DFT results

VASP (PBE-TS) predicts that CFI-type SiO2 at 370 K and 4 bar (10% SF6 in N2) has a selectivity α of 276.